Crystal; Case; Functional; Remark; Result
interstitial O in amorphous In-Ga oxide (In:Ga = 2:1); mean over sites; HSE06; "a learned potential made the glass; not checked against measurements; it may sooner change its charge at some sites; a lower hop is often missed"; lowest single-hop barrier (charge -2, the spare oxide ion moves on) 0.82 eV
SiBCN glass (H atomic fraction 8%, model stoichiometry Si28B24N54C8H10); reaction B-N + CH3OH → B-OCH3 + H-N of one molecule with one B-N bond, at one 1.44 Å bond picked as typical, with the attacked B bonded to 2 N and 1 C, and the leaving N to 2 B and 1 Si at angles of 117° and 121° to the bond; transition-state theory on r2SCAN+rVV10; "not checked against measurements; the glass is a bond-switching model; other bonds change too; this glass's gap and easiest reactions may be those of defects; may be several orders of magnitude too high; the attacked bond doesn't fully break; no tunnelling or back reaction"; intrinsic rate constant at 25 °C with the molecule in place at the bond (log10 of the value in s⁻¹) -17.4
fluorinated (-111) facet of m-HfO2 (θ_F = 18.3 nm⁻²); "C atom (bonded to H and 2 C; one of 3 alike) of intact adsorbed MgCp2, coverage 0.76 per nm²"; HSE06 ΔSCF on r2SCAN+rVV10 geometries; "not checked against measurements; the surface is metastable, as it has a lower form; partly dissociated, with a bond stretched by over 18%; a bond of the surface opens; less sure, as electrons probably drifted into a level that the hole pulls down"; ΔBE(C 1s) vs. C bonded to H, 2 C and Mg in MgCp2(g) 1.18 eV
ordinary Hf-O bond near the o-phase Hf0.5Zr0.5O2(100)/a-Al2O3 interface; 0.0 Å into the amorphous Al2O3 from interface 1, total charge 0, reaction: among the atoms of Hf-O + H2O, a step that breaks Al-O, Al-O, Al-O and O-H and forms Zr-O, Hf-O, Al-O, Al-O, Al-O and O-H; HSE06; "one path at one site in one model; a more direct path may be much lower; more than one step, with one saddle converged; not checked against measurements"; relative energy of the transition state (zero: separated neutral site and H2O gas molecule) 1.15 eV
an N vacancy near the interface of Al2SiO5 on GaN(0001); 0.8 Å into the GaN from interface 2, the N face, (000-1), of GaN against Al2SiO5, at a site bonded to 3 Ga + 1 Si; HSE06; one site in one model; "net spin polarization N↑ − N↓ in charge state +2 1 μ_B; smallest Ga-Ga interatomic distance across the vacant site (charge state +2) 3.30 Å; maximum Hirshfeld spin moment on a single atom (Ga), charge state +2 0.24 μ_B"
bixbyite indium oxide; Mg–Si defect pair (Mg_In–Si_In), charge +1, spin 1/2, on the In site with 6 O at a mean 2.18 Å and the In site with 6 O at a mean 2.19 Å, about C1 symmetry, nucleus: In with 6 O at 2.13 to 2.23 Å, 4.76 Å from the atom with the most spin; HSE06; a lower, rearranged state exists; "e²Qq/h of ¹¹⁵In 113 MHz; η_EFG 0.82; Voronoi atomic spin population ρ 0.001 electrons; s-orbital spin population in the atom's PAW sphere -0.001 electrons; atomic d spin population ρd (PAW sphere) 0.001 electrons"
low-density non-crystalline InGaZnO4 (mass density 5.53 g/cm³); "O atom (neighbours Ga at 2.00 Å (which has 5 O), In at 2.11 Å (4 O), Zn at 2.14 Å (4 O), In at 2.26 Å (5 O); 2.76 Å from the defect) at an O vacancy (charge +2; the missing O was bonded to 2 In, 1 Ga and 1 Zn; nearest metals Ga at 2.0 Å, Zn at 2.0 Å, In at 2.2 Å, In at 2.7 Å and In at 2.8 Å), 1 eV broadening, energy scale calibrated to ZnO's measured peak"; r2SCAN with half a core hole; "such values missed their lab check; a learned potential made the glass"; "onset energy of the oxygen K-edge NEXAFS spectrum at the 0.25 Mb level 531.26 eV; O K-edge XAS centroid (528–548 eV) 538.38 eV; position of the 1st of 4 absorption peaks at the O K edge 533.7 eV; absorption peak position E_peak at the O K edge (peak 2 of 4) 536.1 eV; hν at O K-edge XAS peak 3 of 4 538.1 eV; 4th peak energy in O K-XANES (of 4 peaks) 542.4 eV"
vitreous Nb2O5; reaction Nb-O + HBr → Nb-Br + H-O of one molecule with one Nb-O bond, at one 2.01 Å bond picked as typical, with the attacked Nb bonded to 5 O, and the leaving O to 2 Nb at an angle of 141° to the bond; r2SCAN on r2SCAN+rVV10 geometries; "the same calculation in r2SCAN+rVV10 missed its lab check on reaction energies; a learned potential made the glass; other bonds change too; the search is unsure in glasses with a metal; the molecule splits at another bond first; the attacked bond doesn't fully break"; reaction energy relative to the gas-phase molecule and the pristine glass (negative = exothermic) 0.27 eV
gaseous InC9H23N2O in the saturated vapor over solid In2(C7H17N2O)2(Me)4 (C7H17N2O has SMILES CN(C)CC([O-])CN(C)C); molecular crystal, space group P-1, 1 formula unit per primitive cell, an ordered model of a disordered crystal; r2SCAN+rVV10//rev-vdW-DF2; "the same calculation in rev-vdW-DF2 missed its lab check on differences between like compounds; melting and decomposition are ignored; a very soft mode may overstate the entropy and pressure"; amount fraction at the temperature at which the equilibrium vapour pressure is 1 Torr 0.066
t-phase HfO2 (P42/nmc) with 6.25% Gd (cation-site basis) and 1.56% compensating O vacancies (O-site basis); clamped to the polar phase's (001) plane at -1% biaxial strain, in its own lowest orientation, one quasi-random Hf30Gd2O63 cell; r2SCAN+rVV10; "this method missed its lab check; the tetragonal cell is distorted, and is tetragonal only on average"; energy relative to the polar orthorhombic Pca2_1 film 42.1 meV per formula unit
amorphous SiO2 with 4.1 OH/nm²; "reaction O-H* + O-Sb(NMe2)2* → (O)2Sb(NMe2)* + HNMe2 (later ligand exchange; following O-H* + Sb(NMe2)3 → O-Sb(NMe2)2* + HNMe2; the grafted Sb is bonded to one O of the surface), 1.45 nm² cell"; ωB97M-V//r2SCAN+rVV10 with a CCSD(T) cluster correction; "r2SCAN+rVV10 missed its lab check on barriers; may be largely strain; one patch of a glass that a learned potential made"; "Ea 0.29 eV; reverse activation energy from the adsorbed products 0.27 eV; overall reaction barrier, maximum energy rise from any state to a subsequent state, including product desorption 0.91 eV"
product complex of the gas-phase ligand exchange Sc(N(CH3)2)3 + Al(CH3)3 → Sc(N(CH3)2)2(CH3) + Al(N(CH3)2)(CH3)2; singlet; r2SCAN-D4//ωB97X-D3(BJ); not checked against measurements; enthalpy relative to the separated reactants at 298 K -221.0 kJ/mol